Calculated properties

At the PBEsol level, the (11-20) surface of PtSeTe (P3m1) (7.9 Å film) shows a density of states within about 0.2 eV of the Fermi energy of 0.667 states/eV per atom.

At the r²SCAN level, rhombohedral Hf₂Ti₂CN₃ (R3̄m, rhombohedral) shows a density of states within about 0.2 eV of the Fermi energy of 0.332 states/eV per atom.

According to r²SCAN, CaPd2As2 (I4/mmm) has a density of states within about 0.2 eV of the Fermi energy of 0.351 states/eV per atom.

At the PBE level, a (010)-oriented surface of orthorhombic IrPtSi₂ (Pmc2₁, orthorhombic) (slab thickness = 6.1 Å) shows a density of states within about 0.2 eV of the Fermi energy of 0.436 states/eV per atom.

At the PBEsol level, a (0001)-oriented surface of hexagonal LiZn₃ (P6₃/mmc, hexagonal) (slab thickness = 6.4 Å) shows a density of states within about 0.2 eV of the Fermi energy of 0.379 states/eV per atom.

At the PBE level, a (001)-oriented surface of tetragonal AgFeAs (P4/nmm, tetragonal) (slab thickness = 6.0 Å) (remark: doubtful) shows a density of states within about 0.2 eV of the Fermi energy of 0.541 states/eV per atom.

At the r2SCAN+rVV10 level, a (001)-oriented surface of tetragonal WGe₂ (I4/mmm, tetragonal) (slab thickness = 12.3 Å) shows a density of states within about 0.2 eV of the Fermi energy of 0.607 states/eV per atom.

At the PBE level, the (100) surface of PtPdSi2 (Pmn21) (3.6 Å film) shows a density of states within about 0.2 eV of the Fermi energy of 0.630 states/eV per atom.

According to PBEsol, a (100)-oriented surface of tetragonal InPb₄Te₅ (I4/mmm, tetragonal) (slab thickness = 6.8 Å) (remark: doubtful) has a density of states within about 0.2 eV of the Fermi energy of 0.290 states/eV per atom.

According to PBE, wilkmanite (Ni₃Se₄) (C2/m, monoclinic) has a density of states within about 0.2 eV of the Fermi energy of 0.581 states/eV per atom.

According to PBE, a (100)-oriented surface of orthorhombic LaNiGa₂ (Cmmm, orthorhombic) (slab thickness = 4.3 Å) has a density of states within about 0.2 eV of the Fermi energy of 1.101 states/eV per atom.

According to r²SCAN, a (100)-oriented surface of tetragonal SbSe₃ (P4/mmm, tetragonal) (slab thickness = 8.7 Å) has a density of states within about 0.2 eV of the Fermi energy of 0.438 states/eV per atom.